Calculated properties

| Crystal | Symmetry | Functional | abs. cross section per particle volume (small sphere in water, 400–700 nm) [μm²/μm³] | abs. cross section per particle volume (small sphere in water, 700–1350 nm) [μm²/μm³] |
|---|---|---|---|---|
| ZnMnN | R3m, rhombohedral | r2SCAN meta-GGA | 14 | 5.3 |
| Ca₄Pd₃Ag₂ | C2/m, monoclinic | r2SCAN meta-GGA | 32 | 6.5 |
| SrAgIn₅ | P4/mmm, tetragonal | r2SCAN meta-GGA | 14 | 2.7 |
| TaNb₃In | C2/m, monoclinic | r2SCAN meta-GGA | 12 | 4.0 |
| FeCo₂RhN | P4/mmm, tetragonal | r2SCAN meta-GGA | 13 | 5.1 |
| SrCa₂Zn | P4mm, tetragonal | r2SCAN meta-GGA | 56 | 5.2 |
| TiTaNb₂C₄ | P2/m, monoclinic | r2SCAN meta-GGA | 17 | 8.9 |
| ScIrIn₅ | P4/mmm, tetragonal | r2SCAN meta-GGA | 14 | 5.1 |